amorphous InGaZnO4 of low density (5.53 g/cm³), O atom (bonded to 2 In and 2 Ga at 1.90 to 2.26 Å), defect-free, quenched sample 8 by r2SCAN with semicore states (remark: such values missed their lab check; a learned potential made the glass) → oxygen-17 quadrupolar coupling C_Q 2.22 MHz
free pair of neutral copper and palladium atoms, lowest-energy state found, zero impact parameter, as a function of c.m. collision energy by scalar-relativistic Hartree-Fock (remark: not checked against measurements) → r_min(E = 1000 eV) 0.610 Å, r_min(E = 3000 eV) 0.4403 Å
Cu(dmap)2 adsorbed on Cu(111), dmap: 1-dimethylamino-2-propoxide by rev-vdW-DF2 → ZPE change on adsorption -0.04 eV, q_ads (Bader) -0.37 e, adsorption-induced work function change at a coverage of one adsorbate per 1.41 nm² -1.31 eV, highest-frequency harmonic mode of the adsorbate 3042 cm^-1
Ta(NMe2)5 adsorbed on bare bixbyite Y2O3(111), molecular adsorbate, areal density 0.52 nm⁻² by r2SCAN+rVV10 → length of the shortest adsorbate-to-surface C-Y bond 2.95 Å, length of the shortest adsorbate-to-surface N-Y bond 2.47 Å, length of the shortest adsorbate-to-surface Ta-O bond 2.01 Å, largest Ta-N bond length change, adsorbed minus free molecule 0.348 Å, largest C-H bond length change, adsorbed minus free molecule -0.015 Å, largest C-N bond length change, adsorbed minus free molecule 0.014 Å
Mo (Im-3m), Ir on Mo's site at the coherent twin boundary on (112) by r2SCAN → iridium Bader net charge at the nearest site to the fault plane -1.36 e, nearest-neighbor distance of Ir on the site nearest the fault plane 2.738 Å, Bader charge of Ir far from the fault -1.38 e, shortest bond length of Ir in the bulk-like region away from the fault 2.762 Å, ΔV_rel at a site remote from the fault plane -1.3 Å^3
SiC (silicon carbide) (F4̄3m), N on C's site at the intrinsic stacking fault on (111), charge state +1 by r2SCAN (VASP) (remark: not checked against measurements; uncertain by about 0.01 eV from the potential step across the fault) → dopant segregation energy at the site closest to the fault plane, taken from the side of the polar fault with the lower dopant energy, negative values meaning segregation is favored 0.175 eV, minimum segregation energy over sites near the planar fault, for the side of the polar fault on which the defect has the lower energy, negative if bound to the fault 0.003 eV
Al-for-Mo substitution at the CSL interface of tetragonal MoSi₂(110) and TiN(111) (Ti-terminated), 1 solute per 0.71 nm², 4:9 surface unit cell match, twist angle 0.1°, TiN strain 0.9% and 0.6% by PBEsol (remark: the same calculation in r2SCAN missed its lab check; an idealized interface, with no sites tried inside the TiN; the conductor would break within itself first) → solute-induced change in the work of separation per solute atom in the Rice-Wang model, solute on the TiN side after fracture (negative = embrittling) 0.07 eV
MgO with a hydroxylated (111) face carrying bridging OH at an areal density of 13.1 nm⁻², N atom (in C6H18HfN3; bonded to 2 C and Hf; accepting an H bond from O; one of 3 alike) of the adsorbed product of the step O-H* + Hf(NMe2)4 → O-Hf(NMe2)3* + HNMe2, at a coverage of 1.09/nm² by r2SCAN ΔSCF on r2SCAN+rVV10 geometries (remark: its lab check passed, but had no case like this; the product may have lower forms) → N 1s BE (vs. E_vac of the adsorbate-free surface, one-point calibration to experiment) 400.30 eV
the reaction AlCl2* + CuI* → AlCl2I* + Cu* on Al-terminated θ-CuAl2(001) by harmonic transition-state theory on rev-vdW-DF2 (remark: this method missed its lab check on barriers; the saddle is only one stage's, and another may be higher; DFT didn't follow the whole path) → log10 k_fwd (s⁻¹ per site, unit coverages) at 200 °C 6.2, log10 k_fwd (s⁻¹ per site, unit coverages) at 300 °C 7.2, log10 k_fwd (s⁻¹ per site, unit coverages) at 400 °C 8.0
one Ag atom filling a single Mo vacancy 2.4 Å beneath the Si-terminated (110) facet of Mo₃Si by rev-vdW-DF2 (remark: this method missed its lab check on pure metals) → energy to replace one molybdenum atom with silver using the elemental solids as reservoirs 2.42 eV, energy of segregation from the corresponding site 4.1 Å deep to this site (negative if favorable) -0.31 eV
bare W(110) slab, reaction [C4H10O3P]H* + Hf(NMe2)4 → [C4H10O3P]Hf(NMe2)3* + HNMe2 (Hf(NMe2)4 = tetrakis(dimethylamido)hafnium) at a full inhibitor layer of butylphosphonic acid (bound by BuPO3H2 → PC4H10O3* + ½ H2; 5.4 per nm²), less one molecule per cell,, in-plane cell area 1.48 nm² by rev-vdW-DF2//r2SCAN+rVV10 (remark: not checked against measurements; a chelated product may be lower; a product has no bond to the surface, and might desorb; other bonds change too; the reference layer relaxed to a lower form) → reaction energy from the separated reactants to the separated products -1.20 eV
monoclinic zirconia (P2₁/c), chlorine-for-oxygen substitution (Cl_O), charge -1, on the O site with 3 Zr at 2.05 to 2.16 Å, atom: Cl with 4 Zr at 2.44 to 3.18 Å and 9 O at 2.64 to 3.10 Å, part of the defect by r2SCAN → net Bader charge on Cl in the ground state -0.70 e